With DFT-PBEsol, we obtain for a (0001)-oriented rhombohedral CuAl4 surface in R-3m (11.1 Å thick) a calculated energy band gap of 0.00 eV.

Calculations on a (100)-oriented tetragonal Ti2Pt2Pd surface in P4/mbm (10.9 Å thick) with rMS-RPBEl yield a calculated energy band gap of 0.00 eV.

With DFT-r2SCAN, we obtain for orthorhombic Ti8SnGeN4O2 in Imm2 a calculated energy band gap of 0.00 eV.

With DFT-HSE06, we obtain for a (11-20)-oriented rhombohedral InAl4N2P3 surface in R3m (7.3 Å thick) a calculated energy band gap of 1.93 eV.